GGA-PBEsol predicts that the (110) surface of Zr4PdAg in P4/mmm (9.3 Å film) has a D(E) averaged from about 0.2 eV below to about 0.2 eV above E_F of 1.157 states/eV per atom.

GGA-PBEsol gives the (010) surface of Al2B3As3Sb2 in Imm2 (3.7 Å film) (remark: doubtful: the cells may differ in a second way, such as a distortion that only some of them made, so their differences needn't come from the stated change) a D(E) averaged from about 0.2 eV below to about 0.2 eV above E_F of 0.276 states/eV per atom.